DFT results

When Sr₂MgIrO₆ (Fm3̄m, #225) (-3.6% equibiaxial strain in (001)) is calculated with GGA-PBEsol (remark: not the ground state), the calculated Eg is 0.00 eV. When WMoO6 (P4/mmm) is calculated with SCAN, the calculated Eg is 0.17 eV.